First-principles data

Co3 Cu1 Ni4 (P3m1, No. 156) | DFT (PBE) | near-Fermi-level density of states (DOS, window half-width ≈ 0.4 eV) 1.087 states/eV per atom | spin polarization near the Fermi level -68.32 % | largest local spin magnetic moment μ_spin 1.772 Bohr magnetons
Li6 S8 Si1 W1 (P4̄2m, No. 111), neutral V_Li defect (site 2 of 3), 32-site supercell | r²SCAN+D3(BJ) (remark: doubtful: the average over energy may be far from the value at the Fermi level itself, and can even change the other way) | near-Fermi-level density of states (DOS, window half-width ≈ 0.4 eV) 0.281 states/eV per atom
Al1 C4 Hf1 Zr2 (Pmmm, No. 47), neutral Al_Hf defect, 32-site supercell | DFT (PBEsol) | near-Fermi-level density of states (DOS, window half-width ≈ 0.4 eV) 0.411 states/eV per atom
CGe2Si5 (R3m) | GFN1-xTB (tight binding) | near-Fermi-level density of states (DOS, window half-width ≈ 0.4 eV) 0.121 states/eV per atom
Ge2 Ni1 Pd2 Ru1 (P4̄m2, No. 115), neutral V_Ni defect, 24-site supercell | DFT (PBE) | near-Fermi-level density of states (DOS, window half-width ≈ 0.4 eV) 0.532 states/eV per atom
N3 Ti1 V1 Zr1 (P3m1, No. 156) | DFT (PBEsol) | near-Fermi-level density of states (DOS, window half-width ≈ 0.4 eV) 0.518 states/eV per atom
Hf1 N3 Zr2 (P3̄m1, No. 164), neutral Hf_Zr defect (site 2 of 2), 36-site supercell | DFT (PBE) | near-Fermi-level density of states (DOS, window half-width ≈ 0.4 eV) 0.268 states/eV per atom
C1 N1 Nb1 Zr1 (P4/mmm, No. 123), Zr-site vanadium, with 12.5% vanadium | DFT (PBE) | near-Fermi-level density of states (DOS, window half-width ≈ 0.4 eV) 0.398 states/eV per atom
Ti3Pt (Pm-3n) | SCAN | near-Fermi-level density of states (DOS, window half-width ≈ 0.4 eV) 1.058 states/eV per atom
Co1 Fe1 Ni1 Pt1 (P4/mmm, No. 123) | DFT (PBE) | near-Fermi-level density of states (DOS, window half-width ≈ 0.4 eV) 0.819 states/eV per atom | spin polarization near the Fermi level -42.42 % | largest local spin magnetic moment μ_spin 2.885 Bohr magnetons
Nb3 S2 Se6 Sn1, 2D form | DFT (PBEsol) | near-Fermi-level density of states (DOS, window half-width ≈ 0.4 eV) 0.504 states/eV per atom
PtSTe (P3m1) | PBE+D3(BJ) | near-Fermi-level density of states (DOS, window half-width ≈ 0.4 eV) 0.273 states/eV per atom
NiAs-type CrTe (P63/mmc) | DFT (r2SCAN) | near-Fermi-level density of states (DOS, window half-width ≈ 0.4 eV) 0.454 states/eV per atom | spin polarization near the Fermi level 55.43 % | largest local spin magnetic moment μ_spin 3.483 Bohr magnetons [experiment: ordered moment 2.45 μB (NiAs type, for Cr)]
Hf2 I3 P3 (Pm, No. 6) | PBE+D3(BJ) | near-Fermi-level density of states (DOS, window half-width ≈ 0.4 eV) 0.214 states/eV per atom
B31 nickel monosilicide, As_Si defect, 1 out of 16 | DFT (r2SCAN) | near-Fermi-level density of states (DOS, window half-width ≈ 0.4 eV) 0.284 states/eV per atom
A15 Mo₃Ge | DFT (PBE) | near-Fermi-level density of states (DOS, window half-width ≈ 0.4 eV) 0.524 states/eV per atom
C14 YOs₂, Hf_Y defect, with 25% hafnium | SCAN | near-Fermi-level density of states (DOS, window half-width ≈ 0.4 eV) 0.829 states/eV per atom
Al8 Mo1 Ti3 (Imm2, No. 44) | DFT (PBEsol) | near-Fermi-level density of states (DOS, window half-width ≈ 0.4 eV) 0.565 states/eV per atom
W4Te3S5, sheet | DFT (PBE) | near-Fermi-level density of states (DOS, window half-width ≈ 0.4 eV) 0.229 states/eV per atom
C15 CaNi2 (Fd-3m), Hf substituting for Ca, 1 in 8 | DFT (PBEsol) | near-Fermi-level density of states (DOS, window half-width ≈ 0.4 eV) 0.769 states/eV per atom
YNi₂B₂C (yttrium nickel borocarbide) (I4/mmm, No. 139), Cu_Ni defect, with 10% copper | DFT (PBEsol) | near-Fermi-level density of states (DOS, window half-width ≈ 0.4 eV) 0.416 states/eV per atom
B3 V2 (Cmcm, No. 63) | revPBE | near-Fermi-level density of states (DOS, window half-width ≈ 0.4 eV) 0.401 states/eV per atom
B4 Nb1 W1 (P6̄m2, No. 187), neutral V_B defect (site 5 of 6), 48-site supercell | DFT (PBE) | near-Fermi-level density of states (DOS, window half-width ≈ 0.4 eV) 0.206 states/eV per atom
Ni4 Pt1 (C2/m, No. 12) | DFT (PBE) | near-Fermi-level density of states (DOS, window half-width ≈ 0.4 eV) 1.506 states/eV per atom | spin polarization near the Fermi level -66.08 % | largest local spin magnetic moment μ_spin 0.753 Bohr magnetons